Compound  Space group  Case  Method  Remark  Result
wurtzite aluminium nitride  -  substitutional Pt impurity at the Al site, net spin 2 μB at charge -1 and 1 μB at charge -2  HISS  such values missed their lab check  relaxation energy in charge state -1, from the equilibrium geometry of charge state -2 0.88 eV; Huang–Rhys factor S for relaxation in charge state -1 from the geometry of charge state -2 48; effective phonon frequency ħΩ for charge state -1 in the -1/-2 configuration coordinate diagram 15 meV; relaxation energy in charge state -2, from the equilibrium geometry of charge state -1 0.78 eV; Huang–Rhys factor S for relaxation in charge state -2 from the geometry of charge state -1 38; effective phonon frequency ħΩ for charge state -2 in the -1/-2 configuration coordinate diagram 16 meV
bixbyite diindium trioxide  -  N–vacancy defect pair (N_O–Vac_O), net spin 0 μB at charge +3 and 1 μB at charge +2, in a metastable form at charge +2  DFT-HSE06  one charge is never the lowest (negative U); the pair isn't bound at some charges; depends on the cell's size; from an extrapolated curve; such values missed their lab check  relaxation energy in charge state +2, from the equilibrium geometry of charge state +3 0.26 eV; Huang–Rhys factor S for relaxation in charge state +2 from the geometry of charge state +3 6.5
β-trisilicon tetranitride  P6₃/m, hexagonal  Ti–vacancy defect pair (Ti_Si–Vac_N), on the N site with 3 Si neighbours at a mean 1.73 Å, net spin 1 μB at charge 0 and 0 μB at charge -1  DFT-r2SCAN  such values missed their lab check  relaxation energy in charge state 0, from the equilibrium geometry of charge state -1 0.76 eV; Huang–Rhys factor S for relaxation in charge state 0 from the geometry of charge state -1 14; effective phonon frequency ħΩ for charge state 0 in the 0/-1 configuration coordinate diagram 46 meV; relaxation energy in charge state -1, from the equilibrium geometry of charge state 0 0.80 eV; Huang–Rhys factor S for relaxation in charge state -1 from the geometry of charge state 0 14; effective phonon frequency ħΩ for charge state -1 in the 0/-1 configuration coordinate diagram 50 meV
diamond cubic elemental silicon  -  Ge–C defect pair (Ge_Si–Cᵢ), net spin 1 μB at charge +1 and 0 μB at charge 0  HISS  such values missed their lab check  relaxation energy in charge state +1, from the equilibrium geometry of charge state 0 0.13 eV; Huang–Rhys factor S for relaxation in charge state +1 from the geometry of charge state 0 3.8; effective phonon frequency ħΩ for charge state +1 in the +1/0 configuration coordinate diagram 35 meV; relaxation energy in charge state 0, from the equilibrium geometry of charge state +1 0.14 eV; Huang–Rhys factor S for relaxation in charge state 0 from the geometry of charge state +1 3.8; effective phonon frequency ħΩ for charge state 0 in the +1/0 configuration coordinate diagram 38 meV
beta-gallium sesquioxide  -  substitutional Au impurity at the Ga site, on the Ga site with 6 O neighbours at a mean 2.00 Å, net spin 0 μB at charge +2 and 1 μB at charge +1  DFT-HSE06  such values missed their lab check  relaxation energy in charge state +2, from the equilibrium geometry of charge state +1 1.28 eV; Huang–Rhys factor S for relaxation in charge state +2 from the geometry of charge state +1 24; effective phonon frequency ħΩ for charge state +2 in the +2/+1 configuration coordinate diagram 49 meV; relaxation energy in charge state +1, from the equilibrium geometry of charge state +2 1.30 eV; Huang–Rhys factor S for relaxation in charge state +1 from the geometry of charge state +2 29; effective phonon frequency ħΩ for charge state +1 in the +2/+1 configuration coordinate diagram 39 meV
MgO  Fm-3m  N on O's site, net spin 1 μB at charge 0 and 0 μB at charge -1  DFT-HSE06  such values missed their lab check  relaxation energy in charge state 0, from the equilibrium geometry of charge state -1 1.26 eV; Huang–Rhys factor S for relaxation in charge state 0 from the geometry of charge state -1 18; effective phonon frequency ħΩ for charge state 0 in the 0/-1 configuration coordinate diagram 62 meV; relaxation energy in charge state -1, from the equilibrium geometry of charge state 0 1.31 eV; Huang–Rhys factor S for relaxation in charge state -1 from the geometry of charge state 0 18; effective phonon frequency ħΩ for charge state -1 in the 0/-1 configuration coordinate diagram 65 meV
antiferrodistortive strontium titanium trioxide  -  substitutional Au impurity at the Ti site, net spin 1 μB at charge -2 and 0 μB at charge -3  DD-r2SCAN  one charge is never the lowest (negative U); depends on the cell's size; may include a distortion of the host itself; such values missed their lab check  relaxation energy in charge state -2, from the equilibrium geometry of charge state -3 1.55 eV; relaxation energy in charge state -3, from the equilibrium geometry of charge state -2 1.81 eV
3C-carborundum  -  substitutional B impurity at the Si site, net spin 1 μB at charge 0 and 0 μB at charge -1  DFT-HSE06  from an extrapolated curve; such values missed their lab check  relaxation energy in charge state 0, from the equilibrium geometry of charge state -1 0.63 eV; Huang–Rhys factor S for relaxation in charge state 0 from the geometry of charge state -1 14
rutile titanium(IV) oxide  P4₂/mnm, tetragonal  substitutional Tc impurity at the Ti site, net spin 1 μB at charge +2 and 2 μB at charge +1  DFT-HSE06  depends on the cell's size; such values missed their lab check  relaxation energy in charge state +2, from the equilibrium geometry of charge state +1 0.90 eV; Huang–Rhys factor S for relaxation in charge state +2 from the geometry of charge state +1 21; effective phonon frequency ħΩ for charge state +2 in the +2/+1 configuration coordinate diagram 35 meV; relaxation energy in charge state +1, from the equilibrium geometry of charge state +2 0.94 eV; Huang–Rhys factor S for relaxation in charge state +1 from the geometry of charge state +2 23; effective phonon frequency ħΩ for charge state +1 in the +2/+1 configuration coordinate diagram 34 meV
monoclinic zirconium(IV) oxide  -  substitutional Mn impurity at the Zr site, net spin 4 μB at charge -1 and 5 μB at charge -2  DFT-r2SCAN  such values missed their lab check  relaxation energy in charge state -1, from the equilibrium geometry of charge state -2 1.23 eV; Huang–Rhys factor S for relaxation in charge state -1 from the geometry of charge state -2 27; effective phonon frequency ħΩ for charge state -1 in the -1/-2 configuration coordinate diagram 40 meV; relaxation energy in charge state -2, from the equilibrium geometry of charge state -1 1.36 eV; Huang–Rhys factor S for relaxation in charge state -2 from the geometry of charge state -1 35; effective phonon frequency ħΩ for charge state -2 in the -1/-2 configuration coordinate diagram 34 meV
wurtzite gallium mononitride  -  B–Be defect pair (B_Ga–Be_Ga), net spin 1 μB at charge 0 and 0 μB at charge -1  DFT-HSE06  the pair isn't bound at some charges; from an extrapolated curve; such values missed their lab check  relaxation energy in charge state 0, from the equilibrium geometry of charge state -1 1.23 eV; Huang–Rhys factor S for relaxation in charge state 0 from the geometry of charge state -1 29
rhombohedral lanthanum aluminium oxide  R-3c, rhombohedral  substitutional Sr impurity at the La site, net spin 2 μB at charge +1 and 1 μB at charge 0  DFT-HSE06  such values missed their lab check  relaxation energy in charge state 0, from the equilibrium geometry of charge state +1 0.93 eV